Calculated properties

a-Nb2O5, reaction Nb-O + H2 → Nb-H + H-O of one molecule with one Nb-O bond, product structure from scission of a representative 2 Å bond in a 163° Nb–O–Nb bridge, target Nb originally bound to 6 O, departing O to 2 Nb; r2SCAN+rVV10 (remark: a learned potential made the glass; other bonds change too; reducing the cations instead may be far more favourable; the attacked bond doesn't fully break); Bader effective charge of the Nb being attacked 2.75 e; Bader charge q(O) of the leaving atom -1.26 e; partial charge (Bader) on the attacking H of the molecule -0.41 e; QTAIM charge of the transferred H atom 0.62 e
short-circuited Pt/o-Hf0.5Zr0.5O2/Pt heterostructure (polar Pca2_1 phase, all layers (111)-oriented), 6 cation planes thick, ordered alloy, fcc Pt strained to fit the film, abrupt single-domain model, polarization counted from cubic fluorite, with 1/2 H added for each outermost cation at its top interface, polarized toward the top interface, planes counted from the interface that the polarization points away from; r2SCAN+rVV10 (remark: not checked against measurements; an electrode reconstructed); mean cation Bader charge q_Bader in cation plane 1 2.63 e; mean cation Bader charge q_Bader in cation plane 2 2.67 e; mean cation Bader charge q_Bader in cation plane 3 2.67 e; mean cation Bader charge q_Bader in cation plane 4 2.67 e; mean cation Bader charge q_Bader in cation plane 5 2.67 e; mean cation Bader charge q_Bader in cation plane 6 2.58 e
ferroelectric Pca2_1 ZrO2(001) film sandwiched between Mo(110) electrodes under short-circuit conditions, 8 cation planes thick, bcc Mo strained to fit the film, abrupt single-domain model, polarization counted from cubic fluorite, polarized from bottom to top, with one O moved from the film's outermost layer into the electrode at the bottom interface, one per 80 Å², neutral cell; PBEsol with a finer k-mesh on r2SCAN+rVV10 geometries (remark: the same calculation in r2SCAN+rVV10 missed its lab check); film-to-electrode O transfer energy ΔE 2.76 eV
ZB GaAs, interstitial titanium (Ti_i), charge +1, spin 3/2, about Td symmetry, nucleus: Ga with 4 As at 2.39 to 2.53 Å and 1 Ti at 2.63 Å, 2.63 Å from the atom with the most spin, mean of 4 alike; HSE06 hybrid DFT (remark: the isotropic part lacks core polarization); ⁶⁹Ga principal hyperfine coupling constant (smallest in magnitude) -6.81 MHz; ⁶⁹Ga principal hyperfine coupling constant (second largest in magnitude) -6.81 MHz; gallium-69 hyperfine parameter along the principal axis of strongest coupling 6.98 MHz
hydroxylated α-Al2O3 (0001) facet with bridge-bonded OH at a surface concentration of 15.3/nm², C atom (bonded to 3 H and N; one of 3 alike) of intact adsorbed AlH3(NMe3), θ = 0.73 nm⁻²; HSE06 ΔSCF on r2SCAN+rVV10 geometries (remark: not checked against measurements); core-level C 1s binding-energy shift (relative to C bonded to 3 H and N in gaseous AlH3(NMe3)) -1.26 eV
amorphous In2O3, O atom (bonded to 3 In; 2.82 Å from the defect) at an O vacancy (charge 0; the missing O was bonded to 4 In; nearest metals In at 1.9 Å, In at 2.0 Å, In at 2.4 Å, In at 2.5 Å and In at 3.6 Å); LAK on r2SCAN geometries (remark: such values missed their lab check; a learned potential made the glass; it may ionize in a larger cell); oxygen-17 quadrupolar coupling C_Q 4.34 MHz
amorphous HfO2 with 6.7 OH per nm², F atom (bonded to C, and to Hf of the surface) of intact adsorbed CF2, coverage 0.84 per nm²; r2SCAN+rVV10 (remark: one small patch, and a learned potential made the glass; partly dissociated, with a bond stretched by over 18%; at best metastable, as a reacted form is lower; a bond of the surface opens); d(F–C) 1.54 Å; fluorine–hafnium bond distance to the surface 2.29 Å; perpendicular height above the outermost heavy atom of the adsorbate-free substrate -1.4 Å
protolytic elimination of CH4 from In(CH3)(NH2)2 + NH3 to form In(NH2)3 in the gas phase; CCSD(T)//ωB97X-D3(BJ) (remark: the same calculation in ωB97M-V missed its lab check on activation energies; its basis overbinds saddles with such heavy atoms, so the barrier is probably too low); H(TS) − H(separated reactants) at 298 K on the singlet (S = 0) surface 100.9 kJ mol⁻¹